Calculated properties

Sn2HfSiO8 (space group Pmm2)
functional: GGA-PBEsol
effective mass of electrons: 0.29 m_e